{"formula": "InGa3O6", "sg": "Cm", "xc": "r²SCAN", "ion-clamped dielectric constant": 3.85}
{"formula": "NaScMo2O8", "sg": "P-3m1", "xc": "r²SCAN", "ion-clamped dielectric constant": 3.33, "lowest zone-center optical phonon frequency [cm⁻¹]": 51, "top of the phonon spectrum at Γ with the LO–TO correction applied [cm⁻¹]": 996, "mean polar phonon frequency [cm⁻¹]": 176}
{"formula": "PtSnSe", "sg": "Pca21", "xc": "r²SCAN", "ion-clamped dielectric constant": 20.48, "lowest optic-mode frequency ω_opt,min [cm⁻¹]": 82, "top of the phonon spectrum at Γ with the LO–TO correction applied [cm⁻¹]": 218, "mean Born dynamical charge on Pt [e]": -2.51, "largest principal refractive index": 4.58}
{"formula": "Ca2HgF6", "sg": "P-3m1", "xc": "r²SCAN", "ion-clamped dielectric constant": 2.54}
{"formula": "La2NSeF", "sg": "I-4m2", "xc": "r²SCAN", "ion-clamped dielectric constant": 6.32, "lowest zone-center optical phonon frequency [cm⁻¹]": 60, "top of the phonon spectrum at Γ with the LO–TO correction applied [cm⁻¹]": 550}
{"formula": "BaPb2F6", "sg": "P-3m1", "xc": "r²SCAN", "ion-clamped dielectric constant": 2.85, "lowest zone-center optical phonon frequency [cm⁻¹]": 39, "top of the phonon spectrum at Γ with the LO–TO correction applied [cm⁻¹]": 336, "mean polar phonon frequency [cm⁻¹]": 81}
{"formula": "YTiNbO6", "sg": "P212121", "xc": "r²SCAN", "ion-clamped dielectric constant": 5.34, "lowest optic-mode frequency ω_opt,min [cm⁻¹]": 72, "top of the phonon spectrum at Γ with the LO–TO correction applied [cm⁻¹]": 861}
{"formula": "Sr3CaF8", "sg": "Pm-3m", "xc": "r²SCAN", "ion-clamped dielectric constant": 2.17, "lowest optic-mode frequency ω_opt,min [cm⁻¹]": 113, "highest phonon frequency [cm⁻¹]": 409}
{"formula": "LiICl4", "sg": "P-1", "xc": "r²SCAN", "ion-clamped dielectric constant": 3.79}
{"formula": "K2CdSnS4", "sg": "I-4", "xc": "r²SCAN", "ion-clamped dielectric constant": 4.20, "lowest zone-center optical phonon frequency [cm⁻¹]": 56, "top of the phonon spectrum at Γ with the LO–TO correction applied [cm⁻¹]": 378, "mean polar phonon frequency [cm⁻¹]": 77}
{"formula": "CsLaZnTe3", "sg": "Cmcm", "xc": "r²SCAN", "ion-clamped dielectric constant": 5.83}
{"formula": "Cs2Y2(SeO5)(SeO4)2", "sg": "C2/c", "xc": "r²SCAN", "ion-clamped dielectric constant": 2.76, "lowest zone-center optical phonon frequency [cm⁻¹]": 12, "top of the phonon spectrum at Γ with the LO–TO correction applied [cm⁻¹]": 935}
{"formula": "Ba2ZrTiO6", "sg": "Fm-3m", "xc": "r²SCAN", "ion-clamped dielectric constant": 5.13, "lowest optic-mode frequency ω_opt,min [cm⁻¹]": 120, "top of the phonon spectrum at Γ with the LO–TO correction applied [cm⁻¹]": 779, "largest principal refractive index": 2.26, "max. principal BEC of Zr [e]": 6.61}
{"formula": "K3LiI4", "sg": "R3m", "xc": "r²SCAN", "ion-clamped dielectric constant": 2.75}
{"formula": "BaGeN2", "sg": "Cmce", "xc": "r²SCAN", "ion-clamped dielectric constant": 5.33, "lowest zone-center optical phonon frequency [cm⁻¹]": 70, "top of the phonon spectrum at Γ with the LO–TO correction applied [cm⁻¹]": 882, "mean polar phonon frequency [cm⁻¹]": 123}
{"formula": "HgCdGeTe4", "sg": "I-4", "xc": "r²SCAN", "ion-clamped dielectric constant": 11.25}
{"formula": "KAcO2", "sg": "P63/mmc", "xc": "GGA-PBEsol", "ion-clamped dielectric constant": 3.66, "lowest zone-center optical phonon frequency [cm⁻¹]": 24, "top of the phonon spectrum at Γ with the LO–TO correction applied [cm⁻¹]": 452, "in-phase vibration frequency of K and its periodic replicas [cm⁻¹]": 116}
{"formula": "ZnSi(BO3)2", "sg": "R-3", "xc": "HSE", "ion-clamped dielectric constant": 3.19, "lowest zone-center optical phonon frequency [cm⁻¹]": 176, "top of the phonon spectrum at Γ with the LO–TO correction applied [cm⁻¹]": 1469}
{"formula": "BaHgBO3", "sg": "C2/m", "xc": "r²SCAN", "ion-clamped dielectric constant": 3.65}
{"formula": "LuYCu2S4", "sg": "P3m1", "xc": "r²SCAN", "ion-clamped dielectric constant": 7.68, "lowest optic-mode frequency ω_opt,min [cm⁻¹]": 39, "top of the phonon spectrum at Γ with the LO–TO correction applied [cm⁻¹]": 369, "in-phase vibration frequency of Cu and its periodic replicas [cm⁻¹]": 116}
{"formula": "orthorhombic BaI2", "sg": "Pnma", "xc": "r²SCAN", "ion-clamped dielectric constant": 4.09}
{"formula": "BiCdSe2I", "sg": "C2/m", "xc": "r²SCAN", "ion-clamped dielectric constant": 9.46}
{"formula": "LiTaN2", "sg": "R-3m", "xc": "r²SCAN", "ion-clamped dielectric constant": 8.53, "lowest zone-center optical phonon frequency [cm⁻¹]": 78, "top of the phonon spectrum at Γ with the LO–TO correction applied [cm⁻¹]": 689}
{"formula": "Pb2ZnO2I2", "sg": "C2/m", "xc": "r²SCAN", "ion-clamped dielectric constant": 6.17}
{"formula": "Na2HgO2", "sg": "I4/mmm", "xc": "HSE", "ion-clamped dielectric constant": 3.19, "lowest zone-center optical phonon frequency [cm⁻¹]": 114, "top of the phonon spectrum at Γ with the LO–TO correction applied [cm⁻¹]": 724}
{"formula": "Pb2OS", "sg": "P21/m", "xc": "r²SCAN", "ion-clamped dielectric constant": 8.69}
{"formula": "YAg3(CN)6", "sg": "R-3m", "xc": "r²SCAN", "ion-clamped dielectric constant": 2.33, "lowest zone-center optical phonon frequency [cm⁻¹]": 23, "top of the phonon spectrum at Γ with the LO–TO correction applied [cm⁻¹]": 2223}
{"formula": "Tl3YF6", "sg": "Fm-3m", "xc": "HSE", "ion-clamped dielectric constant": 2.67, "lowest zone-center optical phonon frequency [cm⁻¹]": -101, "top of the phonon spectrum at Γ with the LO–TO correction applied [cm⁻¹]": 492}
{"formula": "monoclinic InGaO3", "xc": "r²SCAN", "ion-clamped dielectric constant": 3.86}
{"formula": "CsAgO", "sg": "I4/mmm", "xc": "r²SCAN", "ion-clamped dielectric constant": 3.67, "lowest optic-mode frequency ω_opt,min [cm⁻¹]": 35, "top of the phonon spectrum at Γ with the LO–TO correction applied [cm⁻¹]": 535, "in-phase vibration frequency of Ag and its periodic replicas [cm⁻¹]": 158}
{"formula": "TiPN3", "sg": "Cc", "xc": "r²SCAN", "ion-clamped dielectric constant": 5.45, "lowest zone-center optical phonon frequency [cm⁻¹]": 199, "top of the phonon spectrum at Γ with the LO–TO correction applied [cm⁻¹]": 1165}
{"formula": "thiogallate-type CdAl2Se4", "xc": "r²SCAN", "ion-clamped dielectric constant": 5.53, "lowest zone-center optical phonon frequency [cm⁻¹]": 67, "top of the phonon spectrum at Γ with the LO–TO correction applied [cm⁻¹]": 397}